Calculated properties

formula & symmetry & system & theory & remark & result \\
\hline
bare Ir(111) & - & surface Ir atom (bonded to H and 9 Ir; level with the adsorbate-free surface's top heavy atom; one of 2 alike) beside the adsorbed product of the step AlHMe2 → AlMe2* + H*, coverage 0.98 per nm² & r2SCAN on r2SCAN+rVV10 geometries & the product may have lower forms & Bader charge of Ir (ground state) -0.04 e; Bader charge of Ir (with the core hole, counting its charge) -0.19 e \\
Mo3Si & Pm-3n & Ir on Si's site & DFT (r2SCAN) & - & Bader charge of Ir -1.42 e; magnetic moment of Ir 0 μB; relaxation volume 3.7 Å³; shortest Ir-Mo distance 2.76 Å \\
amorphous CaMgSi$_2$O$_6$ with one added Ir atom & - & q = +1 e, averaged over the simulation cells & DFT (r2SCAN) & a learned potential made the glass & Bader charge of Ir (at the transition state of migration) 0.36 e; net spin moment (at the transition state of migration) 0.0 μB; distance from Ir to its nearest atom (at the transition state of migration) 1.98 Å; strain energy of the glass (at the transition state of migration) 3.12 eV \\
an extra Ir atom in amorphous SiO2 of ordinary density, built by bond switching & - & charge +3, mean over cells' lowest sites & DFT (r2SCAN) & the glass is a bond-switching model & Bader charge of Ir 1.48 e; net spin moment 1 μB \\
trigonal diniobium nitride (Nb$_2$N) & #162 & vacancy-assisted Ir migration, substitutional on the Nb site, paired with V_Nb & DFT (r2SCAN) & - & Bader charge of Ir (in the lowest state) -0.48 e; magnetic moment of Ir (in the lowest state) 0 μB; relaxation volume (in the lowest state) -6.4 Å³; shortest Ir-N distance (in the lowest state) 2.07 Å \\
amorphous TiSi$_2$O$_6$ with one added Ir atom & - & charge state 0, ground-state site in each structural model, averaged over models & DFT (r2SCAN) & a learned potential made the glass & Bader charge of Ir 0.10 e; net spin moment 1 μB \\
extra Ir atom in borosilicate glass with four B to 15 Si & - & charge state -1, ground-state site in each structural model, averaged over models & DFT (r2SCAN) & the glass is a bond-switching model & Bader charge of Ir -0.56 e; net spin moment 0.0 μB \\
amorphous La$_2$Si$_2$O$_7$ with one added Ir atom & - & q = +1 e, averaged over the simulation cells & DFT (r2SCAN) & a learned potential made the glass & Bader charge of Ir (at the start of migration) 0.47 e; net spin moment (at the start of migration) 0.0 μB; distance from Ir to its nearest atom (at the start of migration) 2.04 Å; strain energy of the glass (at the start of migration) 1.56 eV \\
tetragonal Ta$_4$N$_5$ & #87 & Ir substituting for N, energetically preferred site among the inequivalent ones & DFT (r2SCAN) & - & Bader charge of Ir -0.97 e; magnetic moment of Ir 0 μB; relaxation volume 8.2 Å³; shortest Ir-N distance 2.47 Å; shortest Ir-Ta distance 2.52 Å \\
amorphous SrTiO$_3$ with one added Ir atom & - & q = 0 e, averaged over the simulation cells & DFT (r2SCAN) & a learned potential made the glass & Bader charge of Ir (at the start of migration) -0.08 e; net spin moment (at the start of migration) 1 μB; distance from Ir to its nearest atom (at the start of migration) 1.94 Å; strain energy of the glass (at the start of migration) 1.27 eV \\
an extra Ir atom in amorphous Nb2O5 & - & charge +2, mean over cells' lowest sites & DFT (r2SCAN) & a learned potential made the glass; charge or spin leaves the guest in some cells & Bader charge of Ir 1.33 e; net spin moment 1 μB \\